r2SCAN gives SrCa2F6 (I4/mmm) an atomic volume of 14 Å3/atom.
r2SCAN+U gives double perovskite Sr2CoTeO6 a F_vib(50 K) of 59 meV/atom, a F_vib(100 K) of 57 meV/atom, a F_vib(200 K) of 46 meV/atom, a F_vib(298 K) of 27 meV/atom, a F_vib(600 K) of -69 meV/atom and a F_vib(1000 K) of -253 meV/atom.
r2SCAN gives AgAlSe2 (P3m1) an isochoric specific heat capacity (298 K) of 0.321 kJ/(kg K).
r2SCAN+SOC gives free carriers (electrons) in GeS2 (P42/nmc, no. 137) a thermoelectric power (TEP) at 600 K with doping of 1e+18 per cubic centimetre of -424 uV/K, a thermoelectric power (TEP) at 600 K with doping of 1e+19 per cubic centimetre of -238 uV/K, a thermoelectric power (TEP) at 600 K with doping of 1e+20 per cubic centimetre of -138 uV/K and a thermoelectric power (TEP) at 600 K with doping of 1e+21 per cubic centimetre of -97 uV/K.
r2SCAN gives ordered Mg0.5Zn0.5S (Pna21, no. 33) (at a temperature of 300 K) a single-grain lattice thermal conductivity κl (a axis, 100 nm grain) of 5.2 W m⁻¹ K⁻¹, a κL ∥ b (within one 100 nm grain) of 5.3 W m⁻¹ K⁻¹ and a grain-interior phonon thermal conductivity parallel to c at 100 nm grain size of 6.0 W m⁻¹ K⁻¹.
r2SCAN+SOC gives LaTe2 (Pma2) (remark: The undoped crystal's own electrons and holes change the coefficient by 10 μV/K or more up to 10²⁰ per cm³ at 300 K, up to 10²⁰ at 600 K and up to 10²⁰ at 900 K, and the second set's often at heavier doping and lower temperature too. Those values hang on the overlap, and on giving electrons and holes the same relaxation time. r2SCAN can close a real gap. HSE06 gives these bands no gap) an undoped electrical conductivity over relaxation time along the c axis at 300 K of 2.6 ×10¹⁸ per Ω m s, an undoped electrical conductivity over relaxation time along the c axis at 600 K of 2.7 ×10¹⁸ per Ω m s and an undoped electrical conductivity over relaxation time along the c axis at 900 K of 3.0 ×10¹⁸ per Ω m s.
r2SCAN+SOC gives Rh3Bi2S2 (C2/m, no. 12) (remark: The undoped crystal's own electrons and holes change the coefficient by 10 μV/K or more up to 10²¹ per cm³ at 300 K, up to 10²¹ at 600 K and up to 10²¹ at 900 K, and the second set's often at heavier doping and lower temperature too. Those values, of which some even have their sign reversed, hang on the overlap, and on giving electrons and holes the same relaxation time. r2SCAN can close a real gap) an intrinsic carrier concentration at 300 K of 1.3e+21 cm^-3, an intrinsic carrier concentration at 600 K of 1.4e+21 cm^-3 and an intrinsic carrier concentration at 900 K of 1.5e+21 cm^-3.
PBEsol+SOC gives Zr6CuBi2 (P-62m, no. 189) an energy below which phonons contribute half of the electrical resistivity at 77 K of 12 meV.